Simulation summary

- α-cristobalite SiO2(101) with 4.9 single silanols per nm², reaction O-AlMe2* + H2O2 → O-AlMe(OMe)* + H2O (oxidant's insertion; following O-H* + AlMe3 → O-AlMe2* + CH4; the grafted Al is bonded to one O and one OH of the surface), 1.63 nm² cell: rev-vdW-DF2//r2SCAN+rVV10 (remark: not checked against measurements) reactant E_ad (negative for exothermic adsorption) -0.82 eV, E(separated products) − E(separated reactants) -4.17 eV, pre-desorption reaction energy E_rxn (vs. separated reactants) -4.73 eV, ΔE for desorption of the volatile product 0.56 eV
- InP (space group F-43m), ordered alloy with Ga on 1 of 4 In sites, neutral In3GaP4 cell of symmetry P-43m: r2SCAN (remark: good to about 1 Å³) misfit volume per Ga solute atom with respect to the pure host -11.7 Å3
- first transition state in the aqueous cleavage of the Si-O bond of Si(OSiH3)(OH)2-OH (a cluster model of SiO2) by HO2⁻ (keeping its O-O bond), 3 further explicit waters, etchant at 1 mol/L, associative path; at this point: Si-O forms: ωB97M-V/SMD//B3LYP-D4 Si(central)–O(leaving) Wiberg index 0.73, central Si atomic charge (IAO) 1.87 e, q_IAO(leaving O) -0.94 e, Wiberg index for the partially formed Si-O bond 0.25
- ordered Hf0.5Zr0.5O2 (space group P21), Pb replacing Hf (Pb_Hf), ordered phase of the alloy: r2SCAN QTAIM charge of the Pb atom with the defect in the 0 charge state 2.22 e, QTAIM charge of the Pb atom with the defect in the -2 charge state 1.44 e
- one Br atom on free-standing graphene with a divacancy whose 4 rim atoms are replaced by N and O in turn, at the transition state for passing through: r2SCAN+rVV10 (remark: bonds of the sheet break open) total magnetic moment μ_tot (spin contribution) 1 μB
- TiSi2 (space group Cmcm), diffusion of interstitial Ar, via a kick-out step in which Ar replaces a lattice Si atom: r2SCAN (remark: not checked against measurements; the lowest interstitial has a host atom off its site, which may take a high barrier to reach; the small cell strains the interstitial, raising its energy; the small cell strains the saddle, raising its energy; one hop wasn't confirmed by a DFT saddle, so a barrier may be higher; a lower path may have been missed; reaching this path from the most stable site may cost more) 3D migration energy barrier E_m without zero-point correction 2.07 eV, E_m (3D diffusion, with ZPE) 2.07 eV
- formation of Ru(CO)3* and CH2C(CH)CH2* from Ru(CH2C(CH)CH2)(CO)3* on RuAl(110) terminated by both Al and Ru atoms: RPBE//rev-vdW-DF2 (remark: a ligand is bound by another atom than usual; the barrier may be far too high, as the path may not begin at the reactant's lowest pose) activation energy (E_a) relative to the adsorbed reactant state 0.66 eV
- Co (space group Fm-3m), Mn_Co-H_i pair, supercell size: 108 sites: PBEsol on rescaled r2SCAN geometries (remark: not checked against measurements) binding energy of the lowest-energy configuration found (positive = attractive) 0.064 eV
- C on O's site near the interface of amorphous SiO2 on amorphous InGaZnO4 (model 2), 3.7 Å into the amorphous InGaZnO4 from interface 1: HISS (remark: one site in one model; one charge is only metastable; the glass itself may hold the carrier; includes a wider rearrangement of the stack; an unsure charge correction; the same calculation in HSE06 missed its lab check) trap energy E_T − E_V for the +6/+4 transition, with respect to the a-InGaZnO4 valence band 3.96 eV
- Si(CH3)3Cl(ads) on clean Nb(110), coverage 0.81 per nm², reacted: split into SiC3H9 (on Nb) and Cl (on Nb), 1 Si-Cl bond opened: rev-vdW-DF2 (remark: the same calculation in r2SCAN+rVV10 missed its lab check; other products may be lower) E_ads for reactive adsorption from the gas phase (negative if exothermic) -2.54 eV
- intermediate along the ZrF4 + SiHCl3 → Zr(SiCl3)F3 + HF silylation pathway in the gas phase, 2S + 1 = 1, sole reacting bonds: old Zr-F, new H-F: ωB97M-V//ωB97X-D3(BJ) (remark: not checked against measurements) ΔH_298 with respect to the isolated reactants 163.3 kJ mol⁻¹
- SiH4* → SiH3* + H* step on a CoSi(100) slab with Co/Si termination and 0.6 iPr-dad per nm² already adsorbed, 1.56 nm² cell, iPr-dad: 1,4-diisopropyl-1,4-diazabutadiene: RPBE//rev-vdW-DF2 (remark: the saddle has no imaginary mode on a rigid slab; the saddle is mainly another motion than the bond's breaking; the clean surface's value is doubtful; the clean surface's cell may differ in width) E_TS(covered) − E_TS(clean), both relative to the gas phase -0.01 eV
- monoclinic As2Se3 (space group P21/c), Cr replacing As (Cr_As), 4e Wyckoff site, 3 Se neighbours, mean distance 2.42 Å: r2SCAN+rVV10 with HSE06 band edges (remark: this method missed its lab check on levels) ZPL energy for hole capture by the -1 charge state 1.40 eV, relaxation energy for hole capture in charge state -1 0.27 eV, ⟨ħω⟩ (h⁺ capture, initial q = -1) 20 meV, HR factor S, lower limit (h⁺ capture, charge state -1) 13.8, classical NMP hole-capture barrier (initial charge state -1) 1.16 eV, PL FWHM (300 K, hole capture, initial charge -1) 0.29 eV
- interstitial H in a-InGaZnO4 at a reduced density of 5.53 g/cm³, 168-atom supercell, sample 3: DD-PBE0 + transition-state theory with r2SCAN prefactors (remark: a learned potential made the glass; the activation energy is too high, to judge by measurements) log10 of the defect diffusion coefficient in cm²/s for charge state +1 at 100 °C -19.1, log10 of the defect diffusion coefficient in cm²/s for charge state +1 at 200 °C -15.6, log10 of the defect diffusion coefficient in cm²/s for charge state +1 at 300 °C -13.4
- a-InGaO (In:Ga = 3:1), O atom (bonded to 2 In and 1 Ga; 2.06 Å from the defect) at an O vacancy (charge +2; the missing O was bonded to 2 In and 2 Ga; nearest metals Ga at 2.3 Å, In at 2.3 Å, Ga at 2.4 Å, In at 2.6 Å and Ga at 3.4 Å): r2SCAN (remark: such values missed their lab check; a learned potential made the glass; includes a lasting rearrangement of the glass) electric quadrupole coupling constant C_Q of the O-17 nucleus 6.42 MHz, EFG asymmetry parameter η 0.58
- cubic ZnSe, P replacing Se (P_Se), q = -1, without phonon-carrier scattering: PBEsol (partly with r2SCAN force constants) + T-matrix and Boltzmann transport (remark: the same calculation in r2SCAN missed its lab check on dopants that give free carriers; the defect's scattering is probably a little low) critical defect density n_c for a 10% loss of lattice thermal conductivity (LTC) at 300 K 1.1e+20 cm^-3
- 2nd intermediate in Si-N cleavage with H2PO4⁻(aq) as the etching species and the Si(CH3)(NH2)2-NHSiH3 cluster standing in for SiCN, 3 further explicit waters, etchant at 1 mol/L, associative path; at this point: adduct: ωB97M-V/SMD//B3LYP-D4 Si(central)–N(leaving) Wiberg index 0.41, central Si atomic charge (IAO) 1.67 e, q_IAO(leaving N) -0.94 e, Wiberg bond index of the newly formed Si–O bond 0.65
- gas-phase ion-pair formation e⁻ + W(CO)5(SMe2) → W(CO)5⁻ + Me2S⁺ + e⁻: r2SCAN-D4//ωB97X-D3(BJ) (remark: not checked against measurements) thermochemical threshold at 0 K 7.62 eV
- Mo_i in amorphous As2Se3, averaged over the lowest-energy site in each cell: HSE06 on r2SCAN geometries (remark: not checked against measurements; a learned potential made the glass; the guest binds to a flaw of the glass in some cells; inside a band) E(5+/4+) - E_VBM -0.23 eV, E(4+/3+) - E_VBM -0.07 eV, E(3+/2+) - E_VBM -0.07 eV
- heavily doped AlSb (F-43m) with 3.12% substitution of Al by Cd ([Cd] = 5.4×10²⁰ cm⁻³), ordered neutral dopants, r2SCAN+rVV10 lattice parameters of the pristine host, spin-orbit coupling neglected: HSE06 on r2SCAN geometries (remark: not checked against measurements) band velocity renormalization v/v_undoped at the Fermi surface (corrected for Brillouin-zone folding) 0.99, retained spectral weight (unfolded band, Fermi surface) 83 %, projection of the band onto Cd atoms at the Fermi surface 3.0 %, band weight on replaced host atom (undoped, at FS) 0.4 %
- HfO2/SiO2/Si0.5Ge0.5(001) (channel strained to Si), O atom (bonded to 2 Si at 1.62 to 1.69 Å with an angle of 141°; 3.4 Å from the defect's centre; 1.0 Å into the amorphous SiO2 from the Si0.5Ge0.5/SiO2 interface at the channel's upper face) at a Si dangling bond (backed by two Si and one Ge) (charge -1; 0.2 Å into the Si0.5Ge0.5 from the Si0.5Ge0.5/SiO2 interface at the channel's upper face) in a stack: r2SCAN ΔSCF on HSE06 geometries (remark: atoms' shifts narrowly missed their lab check; one small model of the interface; the alloy is an ordered stand-in) O 1s core-level shift relative to the same atom in the defect-free structure -0.49 eV
- 2H-AlN, Ir replacing Al (Ir_Al), charge +1, spin 1/2, about C1 symmetry, nucleus: Al with 4 N at 1.88 to 1.92 Å, 3.23 Å from the atom with the most spin: HSE06 (remark: the isotropic part lacks core polarization) smallest-magnitude principal value of the ²⁷Al hyperfine tensor 9.43 MHz, intermediate-magnitude principal value of the ²⁷Al hyperfine tensor 9.94 MHz, ²⁷Al principal hyperfine constant A_ii (largest in magnitude) 12.4 MHz
- the aqueous oxidation of the Si-Si bond of Si(OH)2-Si on an edge of a ten-atom cage cut from silicon and capped with H, as on a (100) face (a cluster model of silicon) by ClO⁻, 3 further explicit waters, etchant at 1 mol/L, one-step oxidation: ωB97M-V/SMD//B3LYP-D4 (remark: this method missed its lab check; only the oxidant's O transfer was searched, and its Cl transfer may be much faster) gas-phase electronic contribution to the activation free energy at 25 °C -133.4 kJ mol⁻¹, continuum solvation correction ΔΔG_solv to the free-energy barrier at 25 °C 88.7 kJ mol⁻¹, zero-point vibrational energy (ZPVE) contribution to the Gibbs energy of activation at 25 °C 13.3 kJ mol⁻¹, finite-temperature enthalpy correction to the Gibbs free energy barrier (without ZPVE) at 25 °C -3.4 kJ mol⁻¹, ΔG‡ − ΔH‡ at 25 °C (entropic term, −TΔS‡) 66.8 kJ mol⁻¹
- amorphous In-Zn oxide (In:Zn = 1:1), 13 non-hydroxyl O atoms (those within 4 Å of the defect) at interstitial H (charge -1; as a hydroxyl; nearest metals In at 2.5 Å, In at 2.7 Å, In at 2.8 Å, In at 2.8 Å and In at 3.1 Å): r2SCAN (remark: not checked against measurements; a learned potential made the glass; it may ionize in a larger cell; metals trap two of the electrons, and in HSE06 such forms are almost never as stable as charge +1; without the cell's charged background, about 0.2 eV higher per unit of positive charge) site-averaged initial-state O 1s CLBE shift relative to the same sites without the defect -0.08 eV